Mg₃SeS₂ (space group No. 71), nitrogen at the selenium position, under the most favorable growth conditions for the defect; r2SCAN with HSE06 band edges (remark: further charges may be stable); defect formation energy of the 0 charge state for EF at the valence band edge 2.27 eV; defect formation energy of the -1 charge state for EF at the valence band edge 2.87 eV
BaFe₂(PO₄)₂(001) slab (space group No. 1), top layer half a layer of Ba, then O, P and 2 O, from the bulk band edges; HSE06; IP 4.01 eV
Chevrel-phase CuMo₃S₄(100) slab (space group No. 2), top layer S, then Cu; r2SCAN; vertical relaxation of surface sulfur (negative towards the centre of the slab) 0.19 angstrom
Ca4GdO(BO3)3 (space group Cm), neutral B vacancy, site 2a at 0.73 0 0.37, B-rich; r2SCAN; energy of formation 9.49 eV
4H-silicon carbide, defect pair of titanium at the silicon position and sulfur at the carbon position; r2SCAN; trap level Et − Ev (+2/+1) 1.59 eV; trap level Et − Ev (+1/0) 2.24 eV
phosphophyllite (Zn₂Fe(PO₄)₂·4H₂O), (001) surface, top layer O (out of PO), then O, H, P (out of PO) and H, from the bulk band edges; r2SCAN+U; IP 6.47 eV
MgCu2-type EuAl₂(110) slab, top layer EuAl, then Al; r2SCAN; work function Φ 3.03 eV
LaNiO3 (space group Pnma), (001) surface, ending in 2 O over O; r2SCAN; mean of the two principal surface stresses (tension positive) 0.9 N/m
Y2ZnS4 (space group Pnma), V on Zn's site, in the growth that favours it most; r2SCAN with HSE06 band edges (remark: further charges may be stable); defect formation energy with EF halfway between the VBM and CBM 0.65 eV
PtS (platinum(II) sulfide) (space group No. 84), (001) surface, top layer Pt, then 2 S and, on the other side, top layer 2 S, then 3 Pt; r2SCAN; γ_avg 1.48 J/m^2; average isotropic surface stress (positive = tensile) 0.9 N/m
rock-salt HfN (space group Fm-3m), dilute F solute on N's site; r2SCAN (remark: with a chemical potential of -3.23 eV for the replaced atom); impurity solution energy relative to its pure element -2.17 eV
Nb2VSe4 (space group C2/m), (20-1) surface, ending in Se over Se and Nb; r2SCAN; surface energy σ 0.33 J/m^2
orthorhombic germanium selenide(001) slab, top layer Ge, then Se; r2SCAN+rVV10; vertical relaxation of surface germanium (negative towards the centre of the slab) -0.56 angstrom
Ca₃BN₃ (space group No. 123), lithium at the calcium position, Wyckoff position 2h (0.5, 0.5, 0.28), at the chemical potential limit most favourable to the defect; r2SCAN with HSE06 band edges (remark: further charges may be stable); defect formation energy with EF halfway between the VBM and CBM 0.63 eV
CdSbP (space group No. 5), arsenic at the phosphorus position, under the most favorable growth conditions for the defect; r2SCAN+rVV10 with HSE06 band edges; defect formation energy of the 0 charge state for EF at the valence band edge -0.07 eV
In₂Ta₃Cl₉ (space group No. 12), self-localized electron; r2SCAN+rVV10 (remark: the carrier may be free); trapping energy E_trap 0.26 eV; depth of the level below the bottom of the conduction band 0.69 eV; structural distortion energy ΔE_dist 0.43 eV
SrMgSbF (space group No. 129), antimony antisite on the fluorine site, under the most favorable growth conditions for the defect; r2SCAN with HSE06 band edges; defect formation energy with EF halfway between the VBM and CBM 3.38 eV
CdI (space group P-3m1); r2SCAN+rVV10; shortest Cd–Cd bond length 2.66 angstrom; minimum cadmium–iodine bond distance d_min 2.96 angstrom
Cu₃POSe₃ (space group No. 8), arsenic at the selenium position, Wyckoff site 2a, (x, y, z) = (1.0, 0, 0.36), atomic chemical potentials minimizing the defect formation energy; r2SCAN with HSE06 band edges; defect formation energy of the 0 charge state for EF at the valence band edge 1.12 eV; defect formation energy of the -1 charge state for EF at the valence band edge 1.18 eV
SrFe₂As₂ (Sr-122) (space group No. 139), (101) surface, top layer As, then Fe; r2SCAN; sphere-integrated magnetic moment of the topmost iron atoms 2.85 Bohr magnetons
AlN (aluminum nitride), defect pair of interstitial hydrogen and gallium at the aluminum position; PBE0; binding energy of the complex for Ga_Al⁰ + Hᵢ⁺¹ → (Ga_Al–Hᵢ)⁺¹ (positive if bound) 0.00 eV; binding energy of the complex for Ga_Al⁰ + Hᵢ⁻¹ → (Ga_Al–Hᵢ)⁻¹ (positive if bound) 0.04 eV
powellite (calcium molybdate), oxygen self-interstitial; r2SCAN with HSE06 band edges (remark: further charges may be stable); unpaired electron count at charge +2 0.00; unpaired electron count at charge +1 1; unpaired electron count at charge 0 0.00; unpaired electron count at charge -2 0.00
rutile titanium dioxide, aluminum hopping between interstitial positions, +3 charge state; RPA+ on HSE06's orbitals (remark: this method missed its lab check); migration barrier along [0 0 1] 0.30 eV
CuAu-type In₀.₅Ga₀.₅As, defect pair of an indium-site vacancy and an arsenic-site vacancy, alloy in an ordered configuration; HSE06 (remark: shallow levels aren't counted); highest stable charge state q_max 1 e; minimum stable charge 0 e
YCo₂RhSi₂(110) slab (space group No. 74), top layer Co, then Y; r2SCAN; work function Φ 3.44 eV
baylissite (K₂Mg(CO₃)₂·4H₂O), (101̄) surface, top layer H, then H, O₂H₂, O and KC, from the bulk band edges; r2SCAN+rVV10; CBM depth below vacuum 0.17 eV
Al₂GeO₄F₂ (space group No. 62), fluorine antisite on the oxygen site, 4c position, (x, y, z) = (0.03, 0.25, 0.28), growth chemical potentials minimizing the defect's E_form; r2SCAN with HSE06 band edges; defect formation energy of the +1 charge state for EF at the valence band edge -2.35 eV; defect formation energy of the 0 charge state for EF at the valence band edge 2.53 eV; defect formation energy of the -1 charge state for EF at the valence band edge 7.74 eV
Sr₂MgN₂(010) slab (space group No. 72), top layer Sr, then N; r2SCAN; surface energy σ 0.92 J/m^2
Sc₅AsS₄(011) slab (space group No. 71), top layer S, then Sc, S, Sc, S, Sc and S and, on the other side, top layer Sc, then As; r2SCAN; γ_avg 0.93 J/m^2; average isotropic surface stress (positive = tensile) 1.3 N/m
Sc₃Se(100) slab (space group No. 63), top layer Sc₃Se, then Sc₃Se; r2SCAN; vertical relaxation of surface selenium (negative towards the centre of the slab) 0.05 angstrom
BaZnPF (space group No. 129), zinc-site vacancy; DD-RSH-CAM (remark: further charges may be stable); trap level Et − Ev (+3/0) 0.42 eV; trap depth Ec − Et (+3/0) 1.32 eV; trap level Et − Ev (0/−2) 0.53 eV; trap depth Ec − Et (0/−2) 1.22 eV
alpha-niobium dioxide (space group No. 88), oxygen-site vacancy, 16f lattice site located at 0.12, 0.01, 0.26; r2SCAN with HSE06 band edges (remark: further charges may be stable; The perfect crystal gains by a distortion that a defect or a carrier set off in another calculation, so it is probably unstable at 0 K, and these numbers are for the undistorted form); 0–0 transition energy for hole capture starting from charge state 0 0.87 eV; relaxation energy E_rel (hole capture, initial charge 0) 0.24 eV; avg. phonon energy (h⁺ capture at q = 0) 41 meV; HR factor S, lower limit (h⁺ capture, charge state 0) 5.9; classical hole capture barrier (q = 0) 0.40 eV; PL band maximum ħω_max for radiative capture of a VBM hole in charge state 0 0.62 eV